First-principles data

| formula | space group | theory | remark | result |
|---|---|---|---|---|
| Re2 S3 Te5 W2 | P3m1, #156 | rVV10 | - | mean density of states in a window of roughly ±0.4 eV centred on EF 0.445 states/eV per atom; electron spin polarization in an energy window around EF 5.33 %; largest local spin magnetic moment μ_spin 0.246 μ_B |
| Al5 Co1 Ru5 Ti1 | I-4m2, #119 | rSCAN | doubtful: it includes the strain energy of another functional's geometry | ΔEf -0.73 eV per atom |